In the lab, SnTe (NaCl type, Fm-3m) shows a band gap of 0.3 eV. With HSEsol, we obtain for zinc blende SnTe (spin-paired calculation) a theoretical band gap of 0.14 eV.

Calculations on Ti8Ga4CN3 (P-3m1) with r²SCAN yield a density of 5.69 g/cm³, an energy above competing phases of 2 meV/atom, a cohesive energy of 5.63 eV/atom and a states at Fermi level of 0.41 per eV per atom.

With HSE, we obtain for brownmillerite-type Ca2Al2O5 a theoretical band gap of 5.32 eV.

With r2SCAN+U (on a learned potential's structures, which DFT didn't relax again where its forces were small, with any size correction from that potential's own relaxations), we obtain for double perovskite Ba2NiWO6 (ion: Cu, by: interstitial, directions: 1) (remark: here with no correction for the supercell's size) a migration barrier for interstitial Cu along the easiest path of 0.176 eV.

With MS2, we obtain for interstitial F (F_{i}) in YMg4Pd (Pmma) a binding energy of one added F atom of 4.43 eV, a volume that one added F atom takes up of 6.6 Å³ and a change of the cell's net moment with one F atom added of 0.00 μB.

With r2SCAN, against HSE06's band edges, we obtain for a Re atom occupying a Ge lattice site (Re_{Ge}) in ZnBeGe2N4 (I-4) a defect's donor level, below the conduction-band bottom of 1.14 eV, a defect's acceptor level, above the valence-band top of 3.53 eV and a defect's deepest level, from the nearer band edge of 1.61 eV.

Calculations on Sc7In8HfSe16 (C2/m) with HSEsol yield a theoretical band gap of 0.00 eV.

With HSE, we obtain for K3Nb2S11 (C2/c) a theoretical least direct gap of 2.35 eV and a theoretical band gap with spin-orbit coupling of 2.32 eV.

Calculations on a neutral K-site vacancy (V_{K}) in K2Cd(SeO4)2·2H2O (P-1) with r²SCAN yield a change of the net moment by a vacancy of 0.94 μB.

With r²SCAN, we obtain for the (201) surface of Dy2Cu2Sn (P4/mbm) (remark: on (201), with the saddle 0.68 eV below the gas) a barrier to splitting gaseous H2O in r2SCAN of 0.00 eV.

Calculations on Cu2GaS3 (Cc) with r2SCAN+rVV10 yield a density of 4.51 g/cm³, an energy above competing phases of -4 meV/atom, a cohesive energy of 4.00 eV/atom and a states at Fermi level of 0.48 per eV per atom.

With r²SCAN, we obtain for ScHfSi2 (Amm2) a shear modulus of 87 GPa and a Young's modulus of 213 GPa.